Calculated properties

Mg₄TiN₄ in P1̄ by r2SCAN → vibrational Helmholtz energy A_vib at 50 K 75 meV/atom, vibrational Helmholtz energy A_vib at 100 K 74 meV/atom, vibrational Helmholtz energy A_vib at 200 K 69 meV/atom, vibrational Helmholtz energy A_vib at 298 K 57 meV/atom, vibrational Helmholtz energy A_vib at 600 K -14 meV/atom, vibrational Helmholtz energy A_vib at 1000 K -163 meV/atom
La₂O(CN₂)₂ in C2/c, at a temperature of 300 K by r2SCAN → 50% quantile of the κL-weighted phonon frequency distribution for a 100 nm grain size 61 cm⁻¹, 90% quantile of the κL-weighted phonon frequency distribution for a 100 nm grain size 170 cm⁻¹
YBO₂Se in Cmc2₁ by r2SCAN → high-frequency relative permittivity 3.93, ε_ionic 5.43, refractive index 1.98, optical anisotropy Δn 0.375, reflectance R (hν < Eg) 0.109, high-frequency polarizability α∞ 11.5 Å³ per formula unit
LaZrF₇ in P2₁ by r2SCAN → constant-volume specific heat (Cv, 298 K) 0.536 kJ/(kg K)
BiTa₃(PO₄)₆ in R3 by r2SCAN (remark: signs depend on the cell's orientation) → ionic Pockels tensor component r33^ion 0.38 pm/V, ionic Pockels tensor component r11^ion 0.14 pm/V, ionic Pockels tensor component r13^ion -0.21 pm/V, ionic Pockels tensor component r41^ion 0.18 pm/V, ionic Pockels tensor component r51^ion 0.29 pm/V, ionic Pockels tensor component r22^ion 0.14 pm/V
Na₂S·5H₂O in Cmcm, conduction-band electrons by HSE06 + SOC → Seebeck coefficient S at T = 600 K and doping concentration 1e+18 cm⁻³ -474 μV K⁻¹, Seebeck coefficient S at T = 600 K and doping concentration 1e+19 cm⁻³ -279 μV K⁻¹, Seebeck coefficient S at T = 600 K and doping concentration 1e+20 cm⁻³ -110 μV K⁻¹
ordered Mg₀.₅Zn₀.₅Te in I4̄2d, p-type carriers by r2SCAN + SOC → Seebeck coefficient S at T = 300 K and doping concentration 1e+18 cm⁻³ 502 μV K⁻¹, Seebeck coefficient S at T = 300 K and doping concentration 1e+19 cm⁻³ 307 μV K⁻¹, Seebeck coefficient S at T = 300 K and doping concentration 1e+20 cm⁻³ 131 μV K⁻¹, Seebeck coefficient S at T = 300 K and doping concentration 1e+21 cm⁻³ 38 μV K⁻¹
Sr₂Ca₃P₄ in P2₁/c by HSE06 + SOC → Seebeck coefficient α at 900 K without doping -226 μV K⁻¹
FeW₃(PO₄)₆ in P1 by r2SCAN+U and HSE06 (remark: signs depend on the cell's orientation) → piezoelectric stress coefficient e31 0.12 C m⁻², piezoelectric stress coefficient e32 0.12 C m⁻², piezoelectric stress coefficient e33 -0.02 C m⁻², piezoelectric stress coefficient e34 0.07 C m⁻², piezoelectric stress coefficient e35 0.00 C m⁻², piezoelectric stress coefficient e36 -0.02 C m⁻²
MgCo2F6 in R3 by r2SCAN+U and PBEsol+U (remark: signs depend on the cell's orientation) → piezoelectric charge constant (d11) 0.1 pC/N, piezoelectric charge constant (d14) 2.6 pC/N, piezoelectric charge constant (d15) 1.6 pC/N, piezoelectric charge constant (d22) 0.7 pC/N, piezoelectric charge constant (d31) 0.3 pC/N, piezoelectric charge constant (d33) -0.5 pC/N
CrB-type HfPt by r2SCAN → one-dimensional rms displacement of Hf atoms at 298 K 0.069 angstrom, one-dimensional rms displacement of Pt atoms at 298 K 0.072 angstrom
MgAl₂Se₄ in I4̄2m, at a temperature of 600 K by r2SCAN+rVV10 → cubic force at classical thermal amplitudes (% of harmonic) 25, % of heat-carrying phonon scattering from 4ph processes 16, 100 × κC/(κP + κC) 3